Crystal; Space group; Case; Functional; Remark; Result; experimental value
Sn2ZrTiO6; R3m; -; DFT (PBE); -; "hole effective mass (harmonic mean over directions) 0.778 m0; relative total energy (Amm2 phase taken as zero) -6.28 meV per atom"; -
La2YAl3O9; Cmmm; +3% biaxial strain in the (001) plane; DFT (PBE); doubtful; hole effective mass (harmonic mean over directions) 0.889 m0; -
NaNbO3; R3m; -; GLLB-SC; doubtful; hole effective mass (harmonic mean over directions) 1.799 m0; -
NaCu3O2; R-3m; at 2.5 GPa; PBE+D3(BJ); doubtful; hole effective mass (harmonic mean over directions) 0.828 m0; -
HgBe3S2Se2; Pmm2; -1% biaxial strain in the (010) plane; r2SCAN meta-GGA; doubtful; hole effective mass (harmonic mean over directions) 0.676 m0; -
ordered Hf0.5Zr0.5O2; Pc; -4.5% biaxial strain in the (001) plane, other dimensions held; DFT (PBEsol); doubtful; hole effective mass (harmonic mean over directions) 1.248 m0; -
CdSn5S6; Pm; +1.5% biaxial strain in the (010) plane; DFT-LDA; -; hole effective mass (harmonic mean over directions) 0.384 m0; -
ZrSiC2; P63mc; +1.2% biaxial strain in the (0001) plane; DFT (PBE); -; hole effective mass (harmonic mean over directions) 0.760 m0; -
ordered W0.25Mo0.75O3; Pm; -0.75% uniaxial strain along [100]; vdW-DF-cx; -; hole effective mass (harmonic mean over directions) 1.713 m0; -
Ba2ScTaS6; R-3; -; DFT (PBE); doubtful; hole effective mass (harmonic mean over directions) 0.339 m0; -
ordered In0.5Ga0.5S; P-6m2; -; WC; -; hole effective mass (harmonic mean over directions) 0.308 m0; -
LuYAl2O6; P4/mmm; at 8 GPa; DFT (PBEsol); -; hole effective mass (harmonic mean over directions) 0.718 m0; -
GaAl2B3N6; P-6m2; -; r2SCAN meta-GGA; -; hole effective mass (harmonic mean over directions) 0.530 m0; -
BN; -; ultrathin sheet; DFT (PBEsol); -; hole effective mass (harmonic mean over directions) 0.631 m0; -
ScIn2BN4; P3m1; -; r²SCAN+SOC; -; hole effective mass (harmonic mean over directions) 0.461 m0; -
Pb2SnTiO6; Pmm2; -; DFT (PBEsol); -; hole effective mass (harmonic mean over directions) 0.544 m0; -
high quartz (SiO2); -; +4.5% biaxial strain in the (0001) plane; DFT (PBEsol); doubtful; hole effective mass (harmonic mean over directions) 2.616 m0; -
Ga2AlN3; Immm; -1% uniaxial strain along [001]; r2SCAN meta-GGA; -; "hole effective mass (harmonic mean over directions) 0.574 m0; E(ε) − E(0) 1.367 meV per atom; uniaxial stress (+ tensile, − compressive) -4.742 GPa"; -
ordered Hf0.25Zr0.75S2; I-42m; -; r2SCAN meta-GGA; -; hole effective mass (harmonic mean over directions) 0.526 m0; -
Ni2GeO4; Fd-3m; +1.6% biaxial strain in the (001) plane; DFT (PBE); -; "hole effective mass (harmonic mean over directions) 1.549 m0; largest local magnetic moment (spin contribution) 1.602 Bohr magnetons"; unstrained Ni2GeO4 (cubic, Fd-3m): ordered moment = 2.2 μB (for Ni, 4.2 K)
AlZr2NbO8; I-4; -1% uniaxial strain along [001]; DFT (PBEsol); doubtful; hole effective mass (harmonic mean over directions) 1.713 m0; -
SrAl2HfO6; I-42m; -; r2SCAN meta-GGA; -; hole effective mass (harmonic mean over directions) 1.013 m0; -
GeSi2N4; P21/m; at 15 GPa; GFN1-xTB (tight binding); -; hole effective mass (harmonic mean over directions) 2.122 m0; -
ZnCdW2O8; P2; -; r2SCAN meta-GGA; doubtful; hole effective mass (harmonic mean over directions) 1.117 m0; -